DFT results

- zinc oxide (ZnO), Se dopant on a Zn site, site fraction 1/18: PBEsol substitutional energy 4.34 eV
- Cu₄La₂Ge₃As (P4mm), Si dopant on a Ge site (site 1 of 3), site fraction 1/9: HSE06 substitutional energy -0.01 eV
- Ir₇Fe (I4/mmm), Co dopant on a Fe site, site fraction 1/4: SevenNet-l3i5 (machine-learned potential) substitutional energy 0.09 eV
- ordered W₀.₂Mo₀.₈S₁.₆Se₀.₄ (Cm), Br dopant on a S site (site 4 of 8), site fraction 1/24: r2SCAN (remark: doubtful: it includes the strain energy of another functional's geometry) substitutional energy 1.56 eV
- Al₂La₃ (P4/mbm), Ca dopant on a La site (6-fold site), site fraction 1/18: PBEsol substitutional energy 0.24 eV
- ZnAcPO (P4/nmm), Si dopant on a P site, site fraction 1/8: r2SCAN substitutional energy 2.08 eV
- ordered In₀.₅Al₀.₅As (Amm2), Sb dopant on an As site (next to 1 As), site fraction 1/18: MACE-MPA-0 (machine-learned potential) substitutional energy -0.24 eV
- FeAl6 (Cmcm), Pt substituting for Fe, 1 in 4: optPBE-vdW (remark: doubtful: it includes the strain energy of another functional's geometry) substitutional energy -0.49 eV
- CaPt4Si2 (P42/mnm), Hf substituting for Ca, 1 in 4: AM05 (remark: doubtful: it includes the strain energy of another functional's geometry) substitutional energy 0.94 eV
- CaTiF6 (C2/m), Y substituting for Ca, 1 in 4: WC substitutional energy -0.47 eV
- chalcopyrite silver aluminum sulfide, Sn dopant on an Ag site, site fraction 1/8: HSE06 (remark: doubtful: it includes the strain energy of another functional's geometry) substitutional energy 2.67 eV
- InCu₄ (C2/c), Mg dopant on an In site, site fraction 1/6: SevenNet-0 (machine-learned potential) substitutional energy -0.23 eV
- PdTl₂Cl₃Br (Amm2), Pb dopant on a Tl site, site fraction 1/8: AM05 (remark: doubtful: it includes the strain energy of another functional's geometry) substitutional energy 0.31 eV
- SnCsSb (P3m1), Bi dopant on a Sb site, site fraction 1/9: r2SCAN substitutional energy 0.21 eV
- ordered BaMg₀.₅Zn₁.₅Ga₂ (C222), Co dopant on a Zn site (5-fold site), site fraction 1/9: r2SCAN substitutional energy 1.09 eV
- Zn₁₁HfMg (P-1), Cd dopant on a Zn site (site 5 of 7), site fraction 1/22: r2SCAN substitutional energy 0.42 eV